Computed values

Calculations on Pt on Si's site in diamond cubic Si [Fd-3m] (charge +1, spin 1/2, about C3v symmetry, nucleus: Si with 4 Si at 2.35 to 2.36 Å, 5.88 Å from the atom with the most spin, mean of 3 alike) with PBEsol on HSE06 geometries (remark: the isotropic part lacks core polarization) yield an isotropic ²⁹Si hyperfine coupling a of -4.58 MHz and an axial ²⁹Si hyperfine coupling b (A∥ = a + 2b) of -1.46 MHz.